First-principles data

Sr₈CoIrAu₂ (I4/mmm, #139) by GGA-PBEsol -> DOS near E_F (about ±0.4 eV) 0.770 states/eV per atom, polycrystalline shear modulus in the Voigt-Reuss-Hill approximation 11.01 GPa, modulus of elasticity (Hill average) 29.33 GPa, maximum zone-centre phonon frequency ω_max of the modelled cell 150.7 cm-1, Sr₄IrAu–Sr₄CoAu mixing energy (P4/mmm endmembers as reference) -0.454 meV per atom, Poisson's ratio (Hill) 0.332
BaZn (R-3m) by HSE -> DOS near E_F (about ±0.4 eV) 0.827 states/eV per atom
VPd2Cd (Cmmm) by HSE -> DOS near E_F (about ±0.4 eV) 0.515 states/eV per atom
Ga2BiSbS4 (P2) by r²SCAN -> DOS near E_F (about ±0.4 eV) 0.114 states/eV per atom, maximum zone-centre phonon frequency ω_max of the modelled cell 352.8 cm-1
Hf₂SSe₃ (P1̄, #2), lattice fixed to that of Ti₂SSe₃ by r2SCAN+rVV10 -> DOS near E_F (about ±0.4 eV) 0.104 states/eV per atom
Pd4InGaAl4 (C2/m) by optPBE-vdW -> DOS near E_F (about ±0.4 eV) 0.276 states/eV per atom, Pd₂GaAl₂–Pd₂InAl₂ mixing energy (P3̄m1 endmembers as reference) 3.219 meV per atom
Sr10MgCd (I4/mmm), on the lattice of Ca10MgCd by r²SCAN -> DOS near E_F (about ±0.4 eV) 1.039 states/eV per atom
Ba₃Pd₃Zn₃AlSi₂ (Cm, #8) by r²SCAN -> DOS near E_F (about ±0.4 eV) 0.525 states/eV per atom
La₂Y₂PSbBi₂ (P2/m, #10) by GGA-PBEsol -> DOS near E_F (about ±0.4 eV) 0.235 states/eV per atom, maximum zone-centre phonon frequency ω_max of the modelled cell 225.3 cm-1, La₄PSbBi₂–Y₄PSbBi₂ mixing energy (P2/m endmembers as reference) 20.32 meV per atom
Ga₂AlInN₂As₂ (Pm, #6) by HSE -> DOS near E_F (about ±0.4 eV) 0.016 states/eV per atom, GaAlNAs–GaInNAs mixing energy (Pmn21 endmembers as reference) 9.726 meV per atom
Sc₄Ru₃Ir (Im3̄m, #229) by r²SCAN -> DOS near E_F (about ±0.4 eV) 0.682 states/eV per atom, polycrystalline shear modulus in the Voigt-Reuss-Hill approximation 68.38 GPa, modulus of elasticity (Hill average) 179.5 GPa, maximum zone-centre phonon frequency ω_max of the modelled cell 277.9 cm-1, ScIr–ScRu mixing energy (Pm3̄m endmembers as reference) -27.65 meV per atom, Poisson's ratio (Hill) 0.312
WAlO₄ (Cmmm, #65) by rev-vdW-DF2 (remark: doubtful) -> DOS near E_F (about ±0.4 eV) 0.184 states/eV per atom